First-principles data

Q: What does r²SCAN give for orthorhombic Ti2MgN3 [Immm, no. 71]?
A: The volume is 10 Å³/atom.

Task: estimate the Meep, on r2SCAN result for orthorhombic GaCu2Pd5 [Pbam, no. 55].
Answer: wire grid's extinction ratio at 193 nm 15.0 dB and wire grid's transmittance at 193 nm 25 %

Q: What does r²SCAN give for orthorhombic Ni3Cs6As2P4 [Cmcm, no. 63]?
A: The shear modulus is 11 GPa and the Young's modulus is 28 GPa.

Q: What does r²SCAN give for orthorhombic Co2FeB3 [Cmcm, no. 63]?
A: The volume is 8 Å³/atom.